We ran DFT-HSE06 on the point defect Mn_La in hexagonal La2O3 (charge +1, spin 3/2, about Cs symmetry, nucleus: La with 7 O at 2.37 to 2.70 Å, 3.91 Å from the atom with the most spin, mean of 2 alike) (remark: hardly checked against measurements for such a metal; this charge is never the stable one; the isotropic part lacks core polarization) and found that its smallest-magnitude principal value of the ¹³⁹La hyperfine tensor is -0.15 MHz, its intermediate-magnitude principal value of the ¹³⁹La hyperfine tensor is 0.27 MHz and its principal ¹³⁹La hyperfine coupling of largest magnitude is 0.63 MHz.